DFT results

AlBAsSb (space group Pmm2); DFT (PBEsol); density of states within about 0.2 eV of the Fermi level 0.078 states/eV per atom; shear modulus (Hill average) 47.54 GPa; Young's modulus (Hill average) 119.2 GPa; Poisson's ratio (Hill average) 0.254; Vickers hardness (empirical estimate) 7.178 GPa; longitudinal speed of sound in a polycrystal 5.523 km/s
InKRb2I4 (space group P2/m); optB88-vdW (remark: doubtful); hole mass (harmonic mean over directions) 1.584 m_e
Ni3Ba2 (space group P-3m1); DFT (PBEsol); shear modulus (Hill average) 12.20 GPa; Young's modulus (Hill average) 32.38 GPa; elastic constant C11 105.9 GPa; elastic constant C12 32.49 GPa; elastic constant C13 5.56 GPa; elastic constant C33 34.50 GPa
ZnPtZr (space group Cmcm); r2SCAN+D3(BJ)+SOC; density of states within about 0.2 eV of the Fermi level 0.470 states/eV per atom
HfZr2Ti6CN2 (space group Cm); r2SCAN+D3(BJ)-ATM+SOC; density of states within about 0.4 eV of the Fermi level 0.628 states/eV per atom; energy of mixing from Zr3Ti6CN2 and Hf3Ti6CN2 in the C2/m structure -0.845 meV/atom
AlGa3NP3 (space group Pmm2); HSE06 hybrid DFT; mean electron effective mass 0.21 m_e
ordered SrGa1.5Al0.5 (space group Cm); N12; density of states within about 0.2 eV of the Fermi level 0.297 states/eV per atom
Cs3HF2 (space group P-3m1); MS0; mean electron effective mass 0.53 m_e
AuMgCa2 (space group Cmmm); HSE06 hybrid DFT; volume 27.8 Å³/atom
NbHfAgO5 (space group C2/c); DFT (PBEsol); density 6.104 g/cm³; mean distance to the nearest neighbour 1.938 Å; lattice constant a 8.123 Å; lattice constant b 8.780 Å; lattice constant c 7.934 Å; β of the conventional cell 118.0 °
K2CsH2F (space group Immm); SevenNet-0 (machine-learned potential); volume 25.7 Å³/atom
As4Se5 (space group P2_1/m), at a pressure of 1.5 GPa; r2SCAN+D3(BJ); longest distance from As to its first shell of neighbours 2.506 Å; change in volume -7.287 %
ordered PbS0.25Se0.25Te0.5 (space group Pm); r2SCAN meta-GGA; computed band gap 0.68 eV
Al3Ga2InAs4Sb2 (space group Cm), -3% [100] uniaxial strain; PET-OMAD-S (machine-learned potential) (remark: without LO-TO splitting); highest zone-center phonon frequency 353 cm-1
PdZr2N (space group R3m); PET-OMAD-S (machine-learned potential); volume 15.2 Å³/atom
CuZnHf4 (space group P4/mmm); HSE06 hybrid DFT; formation energy -0.16 eV/atom
Y2BaO2 (space group I4/mmm); HISS; lowest optical phonon at the zone centre (negative if imaginary) 36.08 cm⁻¹
Ge8SiC (space group Imm2); GFN1-xTB (tight binding); computed band gap 0.00 eV
Al2CuW3 (space group P2/m), constrained to the Ti3CuAl2 lattice; r2SCAN+rVV10; density of states within about 0.2 eV of the Fermi level 0.575 states/eV per atom
ordered In0.375Al0.625P0.75As0.25 (space group R3m), constrained to the In3Al5P6Sb2 lattice; vdW-DF-cx; computed smallest direct gap 0.786 eV
Zr2SnS2Se4 (space group P3m1); GW (G0W0@HSE06); computed smallest direct gap 2.010 eV
PbCa2Cl6 (space group C2/m); rVV10; mean electron effective mass 0.83 m_e
La2YScO6 (space group P-6m2); DFT (PBEsol); elastic constant C33 333.4 GPa; elastic constant C44 25.98 GPa; highest zone-centre vibration of the computed cell 639.5 cm⁻¹; energy of mixing from LaYO3 and LaScO3 in the P-6m2 structure 16.08 meV/atom; Poisson's ratio (Hill average) 0.350; longitudinal speed of sound in a polycrystal 6.035 km/s
BaSrAgBi (space group F-43m); PET-OMAD-S (machine-learned potential) (remark: without LO-TO splitting); highest zone-center phonon frequency 97 cm-1
germanium disulphide (space group I-42d), +3% (001) biaxial strain, out-of-plane dimension fixed; HISS (remark: without LO-TO splitting); highest zone-center phonon frequency 421 cm-1
NaAcPb2Se4 (space group I4/mmm); r2SCAN meta-GGA; volume 29.8 Å³/atom
ZrCdGa2 (space group P4/mmm); HSE06 hybrid DFT (remark: doubtful); mean Fermi velocity 8.308 10⁵ m/s
CsCl-type AlIr, (110) in-plane biaxial strain of +2.25%; MACE-MPA-0 (machine-learned potential); lowest optical phonon at the zone centre (negative if imaginary) 202.2 cm⁻¹
ordered Sc0.25Ga0.25Al0.5N (space group P-42m), -3% [001] uniaxial strain; r2SCAN meta-GGA; mean transverse strain 1.183 %
AlPd2Ta (space group P4/mmm), (001) in-plane biaxial strain of -1%; MS0; computed band gap 0.00 eV
Ta2SrBa3S9 (space group P-3m1); r2SCAN+D3(BJ)-ATM; hole mass (harmonic mean over directions) 0.767 m_e
OsVLiGe (space group F-43m); PET-MAD-S 1.6 (machine-learned potential); bulk modulus 176 GPa